1. NiPtSi4 (P21212): SCAN (remark: doubtful: it includes the strain energy of another functional's geometry) formation energy per atom -0.36 eV/atom
2. As4Se7Sn (P-3m1): hybrid DFT (HSE06) (remark: doubtful: it includes the strain energy of another functional's geometry) formation energy per atom -0.08 eV/atom
3. C3H9ClSn (P21/m): PET-MAD-S 1.6+D3(BJ) (machine-learned potential) formation energy per atom -0.23 eV/atom
4. Cd2Zn5Te7 (R3m): MACE-MPA-0 (machine-learned potential) formation energy per atom -0.48 eV/atom